Simulation summary

According to HSE06, Ca₄Ag₄Bi₃Sb (space group Pm) has an energy of mixing from CaAgSb and CaAgBi in the Pnma structure of 1.477 meV/atom.